{"formula": "SnCl3", "sg": "#12", "xc": "LAK", "computed minimum direct band gap [eV]": 3.376}
{"formula": "ZnSiN2", "sg": "I-42d", "xc": "M06-SX", "computed minimum direct band gap [eV]": 5.099}
{"formula": "Ag2Ga2Se3Te", "sg": "C2", "xc": "SCAN0", "computed minimum direct band gap [eV]": 2.099}
{"formula": "SnHfO4", "sg": "#141", "xc": "mBJ", "computed minimum direct band gap [eV]": 4.328}
{"formula": "2H-silver aluminum oxide", "case": "+2.25% [11-20]/[0001] shear strain", "xc": "PBE0", "computed minimum direct band gap [eV]": 4.904}
{"formula": "Ti3GeO8", "sg": "#47", "xc": "GW (G0W0 from r²SCAN)", "computed minimum direct band gap [eV]": 2.975}
{"formula": "Al2B4N5Sb", "sg": "R3", "xc": "B3PW91", "computed minimum direct band gap [eV]": 4.054}
{"formula": "ordered In0.5Ga0.5BN2", "sg": "#121", "case": "uniaxial strain ∥ [001]: +0.8%", "xc": "HSE06", "computed minimum direct band gap [eV]": 3.230}
{"formula": "ZnGeO3", "sg": "R32", "case": "on the lattice of ZnSnO3", "xc": "HSE06", "computed minimum direct band gap [eV]": 2.782}
{"formula": "KYSSe", "sg": "R3m", "xc": "LDA", "computed minimum direct band gap [eV]": 2.567}
{"formula": "Re2WS2Se4", "sg": "#8", "xc": "B3LYP", "computed minimum direct band gap [eV]": 1.422}
{"formula": "Al2InBP4", "sg": "#160", "xc": "TPSSh", "computed minimum direct band gap [eV]": 0.960}
{"formula": "CdSc2O4", "sg": "#160", "xc": "ωB97X", "computed minimum direct band gap [eV]": 8.770}
{"formula": "ZrOSe", "sg": "#129", "xc": "WC", "computed minimum direct band gap [eV]": 0.575}
{"formula": "Ga3PAsSb", "sg": "#20", "xc": "HSE06", "computed minimum direct band gap [eV]": 1.326, "mh* (harmonic average over directions) [m_0]": 0.174}
{"formula": "MoN2", "sg": "P63/mmc", "case": "at 5 GPa", "xc": "DD-RSH-CAM", "computed minimum direct band gap [eV]": 1.508}
{"formula": "Cd2SiO4 (cadmium orthosilicate)", "sg": "#122", "xc": "HSE06", "computed minimum direct band gap [eV]": 3.203}
{"formula": "AlBN2", "sg": "#26", "xc": "r²SCANh", "computed minimum direct band gap [eV]": 6.013}
{"formula": "Al2InBN4", "sg": "#111", "case": "+3% (001) biaxial strain, out-of-plane dimension fixed", "xc": "HSE03", "computed minimum direct band gap [eV]": 2.646}
{"formula": "Ti2PtNiGe2", "sg": "R3m", "xc": "PBEsol", "computed minimum direct band gap [eV]": 1.203}
{"formula": "Mg6ZnO7", "sg": "R-3m", "case": "at 8 GPa", "xc": "HSE06", "computed minimum direct band gap [eV]": 5.752}
{"formula": "Sc2S3 (scandium sesquisulfide)", "sg": "#12", "case": "uniaxial strain ∥ [010]: -2.25%", "xc": "TASK", "computed minimum direct band gap [eV]": 2.104, "observed": "unstrained Sc2S3 (Fddd): band gap = 2.8 eV"}
{"formula": "ordered Cd0.4Zn0.6Se0.8Te0.2", "sg": "#44", "xc": "HSE06", "computed minimum direct band gap [eV]": 1.509}
{"formula": "YAlO3 (yttrium orthoaluminate)", "sg": "#74", "xc": "r²SCAN+D3(BJ)", "computed minimum direct band gap [eV]": 4.960}